Pt3PdSe8 in R-3m | r2SCAN+SOC (remark: The undoped crystal's own electrons and holes change the coefficient by 10 μV/K or more up to 10²⁰ per cm³ at 300 K, up to 10²⁰ at 600 K and up to 10²¹ at 900 K, and the second set's often at heavier doping and lower temperature too. Those values, of which some even have their sign reversed, hang on the overlap, and on giving electrons and holes the same relaxation time. r2SCAN can close a real gap. HSE06 gives these bands a gap of 0.06 eV) | undoped conductivity over relaxation time (a, 300 K) 6.7 ×10¹⁸ per Ω m s | undoped conductivity over relaxation time (a, 600 K) 11 ×10¹⁸ per Ω m s | undoped conductivity over relaxation time (a, 900 K) 17 ×10¹⁸ per Ω m s | undoped conductivity over relaxation time (c, 300 K) 9.9 ×10¹⁸ per Ω m s | undoped conductivity over relaxation time (c, 600 K) 14 ×10¹⁸ per Ω m s | undoped conductivity over relaxation time (c, 900 K) 18 ×10¹⁸ per Ω m s
alpha-Sn in Fd-3m | r2SCAN+SOC (remark: The undoped crystal's own electrons and holes change the coefficient by 10 μV/K or more up to 10¹⁹ per cm³ at 300 K, up to 10²⁰ at 600 K and up to 10²⁰ at 900 K, and the second set's often at heavier doping and lower temperature too. Those values, of which some even have their sign reversed, hang on the overlap, and on giving electrons and holes the same relaxation time. r2SCAN can close a real gap. HSE06 gives these bands no gap) | undoped conductivity over relaxation time (300 K) 9.9 ×10¹⁸ per Ω m s | undoped conductivity over relaxation time (600 K) 14 ×10¹⁸ per Ω m s | undoped conductivity over relaxation time (900 K) 19 ×10¹⁸ per Ω m s
Pd4TiHf2As4 in Pm | r2SCAN+SOC (remark: The undoped crystal's own electrons and holes change the coefficient by 10 μV/K or more up to 10²⁰ per cm³ at 300 K, up to 10²¹ at 600 K and up to 10²¹ at 900 K, and the second set's often at heavier doping and lower temperature too. Those values hang on the overlap, and on giving electrons and holes the same relaxation time. r2SCAN can close a real gap. HSE06 gives these bands no gap) | undoped conductivity over relaxation time (best conducting, 300 K) 17 ×10¹⁸ per Ω m s | undoped conductivity over relaxation time (best conducting, 600 K) 22 ×10¹⁸ per Ω m s | undoped conductivity over relaxation time (best conducting, 900 K) 28 ×10¹⁸ per Ω m s | undoped conductivity over relaxation time (second, 300 K) 10 ×10¹⁸ per Ω m s | undoped conductivity over relaxation time (second, 600 K) 14 ×10¹⁸ per Ω m s | undoped conductivity over relaxation time (second, 900 K) 17 ×10¹⁸ per Ω m s
InGeTe3 in R-3 | r2SCAN+SOC (remark: The undoped crystal's own electrons and holes change the coefficient by 10 μV/K or more up to 10¹⁹ per cm³ at 900 K, and the second set's often at heavier doping and lower temperature too. Those values hang on the gap, and on giving electrons and holes the same relaxation time. r2SCAN usually makes a gap too narrow. HSE06 gives these bands a gap of 0.95 eV) | undoped conductivity over relaxation time (600 K) 0.0063 ×10¹⁸ per Ω m s | undoped conductivity over relaxation time (900 K) 0.14 ×10¹⁸ per Ω m s
SrSbSe2F in P4/nmm | r2SCAN+SOC (remark: The undoped crystal's own electrons and holes change the coefficient by 10 μV/K or more up to 10¹⁹ per cm³ at 300 K, up to 10¹⁹ at 600 K and up to 10²⁰ at 900 K, and the second set's often at heavier doping and lower temperature too. Those values, of which some even have their sign reversed, hang on the gap, and on giving electrons and holes the same relaxation time. r2SCAN usually makes a gap too narrow. HSE06 gives these bands a gap of 0.06 eV) | undoped conductivity over relaxation time (a, 300 K) 5.1 ×10¹⁸ per Ω m s | undoped conductivity over relaxation time (a, 600 K) 12 ×10¹⁸ per Ω m s | undoped conductivity over relaxation time (a, 900 K) 21 ×10¹⁸ per Ω m s | undoped conductivity over relaxation time (c, 300 K) 0.0017 ×10¹⁸ per Ω m s | undoped conductivity over relaxation time (c, 600 K) 0.0039 ×10¹⁸ per Ω m s | undoped conductivity over relaxation time (c, 900 K) 0.0078 ×10¹⁸ per Ω m s
Ba3Si2As4 in C2/c | r2SCAN+SOC (remark: The undoped crystal's own electrons and holes change the coefficient by 10 μV/K or more up to 10¹⁹ per cm³ at 900 K, and the second set's often at heavier doping and lower temperature too. Those values hang on the gap, and on giving electrons and holes the same relaxation time. r2SCAN usually makes a gap too narrow. HSE06 gives these bands a gap of 1.32 eV) | undoped conductivity over relaxation time (600 K) 0.00054 ×10¹⁸ per Ω m s | undoped conductivity over relaxation time (900 K) 0.026 ×10¹⁸ per Ω m s
Re4Si7 in Cm | HSE06+SOC | undoped conductivity over relaxation time (300 K) 0.012 ×10¹⁸ per Ω m s | undoped conductivity over relaxation time (600 K) 0.42 ×10¹⁸ per Ω m s | undoped conductivity over relaxation time (900 K) 1.8 ×10¹⁸ per Ω m s
Cu3SbS3 in P212121 | HSE06+SOC | undoped conductivity over relaxation time (a, 900 K) 8e-05 ×10¹⁸ per Ω m s | undoped conductivity over relaxation time (b, 900 K) 3.8e-05 ×10¹⁸ per Ω m s | undoped conductivity over relaxation time (c, 900 K) 8.8e-05 ×10¹⁸ per Ω m s